Computed values

The (011) surface of RuSbAs (No. 31) (terminated by half a plane of Sb, with Sb and Ru beneath, from the bulk band edges) was studied in r²SCAN, where its IP equals 4.6 eV.